amorphous SiO2 with 4.1 OH per nm², gain peak (mostly the antisymmetric C-H stretch of CH3 bonded to C) in the infrared difference spectrum (after less before, reacting groups only, field normal to the surface, 20 cm-1 line width) of the step O-H* + SiMe3(NEt2) → O-SiMe2(NEt2)* + CH4, 1.5 nm² cell by r2SCAN+rVV10 (remark: such values missed their lab check in r2SCAN+rVV10; one small patch, and a learned potential made the glass; the product may have lower forms) => harm. freq. 3097 1/cm
Rh(111) with no preadsorbed species, band of the in-plane vibration of H bonded to three Rh (the lower in wavenumber of 2 such; one mode per cell) at the reacting site before the step SiH3* → SiH2* + H* (earlier: SiH4 dissociates at its bond to H), cell area 1.0 nm² by r2SCAN+rVV10 (remark: such values missed their lab check in r2SCAN+rVV10; two H had left the Si atom beforehand, which the equation doesn't show) => harm. freq. 656 1/cm, harmonic vibrational frequency upon H-to-D isotopic substitution 464 1/cm
Si(100)-(2×1), with one H on each dimer atom, band of the C-C stretch of CH3 bonded to C (mixed with the N-C stretch of CH2 bonded to C and N; Si-N stretch of N bonded to two C and Si; the lower in wavenumber of 2 such; one mode per cell) at the reacting site after the step Si-H* + Hf(NEtMe)4 → Si-NEtMe* + HfH(NEtMe)3, 1.2 nm² cell by GGA-PBEsol (remark: the product may have lower forms) => harm. freq. 901 1/cm
hydroxylated bixbyite Y2O3(111) surface with 3.1 bridging OH/nm², band of the bend of OH bonded to three Y (the higher in wavenumber of 2 such; 2 modes per cell) at the reacting site before the step O-H* + MoO2Cl2 → O-MoO2Cl* + HCl, cell area 1.9 nm² by GGA-PBEsol (remark: such values missed their lab check in r2SCAN+rVV10) => intensity-weighted harmonic frequency ΣI_iω_i/ΣI_i 559 1/cm
Mo(110) with no preadsorbed species, band of the rock of CH2 bonded to C and three Mo (one mode per cell) at the reacting site after the step ZnEt2 → ZnEt* + Et*, cell area 1.1 nm² by rev-vdW-DF2 (remark: such values missed their lab check in r2SCAN+rVV10; the product may have lower forms) => harm. freq. 626 1/cm
a-InGaZnO4 (6.9 OH/nm²), band of the skeletal bend at Al bonded to two Cl and two O (mixed with the Al-Cl stretch of Cl bonded to Al and In; Zn-O stretch of O bonded to Al and two Zn; one mode per cell) at the reacting site before the step O-AlCl2* + H2O → O-AlCl(OH)* + HCl (earlier: AlCl3 monomer binds at O-H and loses Cl as HCl), cell area 1.2 nm² by GGA-PBEsol (remark: such values missed their lab check in r2SCAN+rVV10; one small patch, and a learned potential made the glass; less sure, as it couples to atoms that were held) => harm. freq. 438 1/cm
hexagonal La2O3 (space group #164), pair made of a vacancy on the La sublattice and the H interstitial, charge -2, C1 but nearly Cs symmetry, local vibrational mode: the 3rd highest of 3, a bend or wag of H across its bond to O by r²SCAN (remark: its lab check passed, but had no case like this; may lie within the host's longitudinal optical band) => harm. freq. 558 1/cm
c-In2O3, pair made of Si replacing In and Si replacing In, charge +2, C1 symmetry, further mode above the host's phonon bands: the only one, largest on an O with 3 In as neighbours by r²SCAN (remark: further local modes may be missing) => harm. freq. 674 1/cm
Ir(111) with no preadsorbed species, band of the symmetric Ir-O stretch of OH bonded to two Ir (one mode per cell) at the reacting site after the step H2O → OH* + H* (H2O dissociates at a bond to H), cell area 1.0 nm² by rev-vdW-DF2 (remark: such values missed their lab check in r2SCAN+rVV10; the product may have lower forms) => harm. freq. 422 1/cm
diamond-cubic Ge (space group #227), pair made of a substitutional C impurity and a substitutional N impurity, at the measured lattice, charge -1, C3v symmetry, local vibrational mode: the 2nd highest of 3, 2-fold degenerate by HSE06 (remark: the cell may be too small) => harmonic mode frequency ω (64-site supercell, Brillouin zone sampled at one point) 597 1/cm
wurtzite GaN (space group #186), pair made of Si replacing Ga and a vacancy on the Ga sublattice, charge -2, C1 symmetry, local vibrational mode: the 4th highest of 6 found about its light atoms, in a phonon gap by r²SCAN (remark: its lab check passed, but had no case like this; the defect has a further local mode, which wasn't calculated) => harm. freq. 450 1/cm, harmonic frequency with the defect's ²⁸Si replaced by ³⁰Si 447 1/cm, harmonic wavenumber after ¹⁴N → ¹⁵N isotope substitution at an N site 1.69 Å from the defect Si atom 445 1/cm
β-Si3N4(0001) with 6.0 NH2 and 6.0 NH per nm², band of the antisymmetric N-C stretch of CH3 bonded to N (2 modes per cell) at the reacting site before the step N-Hf(NH2)(NMe2)2* + NH3 → N-Hf(NH2)2(NMe2)* + HNMe2 (earlier: Hf(NMe2)4 binds at N-H and loses NMe2 as HNMe2, then NH3 replaces the grafted group's NMe2 with NH2, releasing HNMe2), 1.5 nm² cell by rev-vdW-DF2 (remark: such values missed their lab check in r2SCAN+rVV10) => intensity-weighted harmonic frequency ΣI_iω_i/ΣI_i 1148 1/cm
HfO2 (space group Pca21), F on O's site next to Si on Hf's site, charge +1, at a 3-fold site of O, C1 symmetry, local vibrational mode: the highest of 3 by HSE06 at r2SCAN's lattice (remark: its lab check passed, but had no case like this) => harm. freq. 987 1/cm
C (space group #227), pair made of a substitutional Ge impurity and a native C interstitial, charge -1, Cs symmetry, local vibrational mode: the 5th highest of 5 found about its light atoms, mostly of atoms other than the defect's C by r²SCAN (remark: the defect has a further local mode, which wasn't calculated) => harm. freq. 1407 1/cm, harmonic LVM frequency (defect carbon as ¹³C instead of ¹²C) 1405 1/cm
O/Ru(0001) at θ = 1/4 ML, hcp hollow sites, (2×2), band of the antisymmetric C-H stretch of CH3 bonded to Ru (2 modes per cell) at the reacting site after the step InMe3 → InMe2* + Me*, cell area 1.0 nm² by rev-vdW-DF2 (remark: such values missed their lab check in r2SCAN+rVV10; the product may have lower forms) => intensity-weighted harmonic frequency ΣI_iω_i/ΣI_i 2971 1/cm
α-Al2O3(0001) (hydroxylated, bridging OH: 15.3 nm⁻²), band of the Al-O stretch of OH bonded to two Al (3 modes per cell) at the reacting site after the step O-SiMe3* + Al2Me6 → O-Al2Me5* + SiMe4 (earlier: SiMe3(NMe2) binds at O-H and loses NMe2 as HNMe2), cell area 1.4 nm² by rev-vdW-DF2 (remark: such values missed their lab check in r2SCAN+rVV10; the product may have lower forms; less sure, as it couples to atoms that were held) => intensity-weighted harmonic frequency ΣI_iω_i/ΣI_i 657 1/cm
wurtzite AlN (space group #186), pair made of a vacancy on the N sublattice and the H interstitial, charge -1, C1 but nearly Cs symmetry, local vibrational mode: the 2nd highest of 3 by HSE06 at r2SCAN's lattice => harm. freq. 1289 1/cm
2H-MoS2, pair made of C replacing S and C replacing S, 2H polytype, at the measured lattice, charge 0, D3h symmetry, local vibrational mode: the highest of 5, shared by the defect's C and C by GGA-PBEsol => harm. freq. 717 1/cm
zincblende GaAs (space group #216), pair made of Zn replacing Ga and the Li interstitial, charge 0, C2v symmetry, local vibrational mode: the highest of 3 by HSE06 at r2SCAN's lattice => harmonic mode frequency ω (64-site supercell, Brillouin zone sampled at one point) 419 1/cm
4H-SiC, pair made of N replacing C and the N interstitial, 4H polytype, charge +1, Cs symmetry, local vibrational mode: the 3rd highest of 5, mostly of atoms other than the defect's N and N by HSE06 at r2SCAN's lattice => harm. freq. 1037 1/cm